GGA-PBEsol predicts that Hf3Ti3Al2 in P21/m ((2,2) superlattice) has a formation energy of -0.21 eV per atom.

HSE predicts that NiAl2 in Fm-3m has a density of states within about 0.4 eV of the Fermi energy of 0.336 states/eV per atom.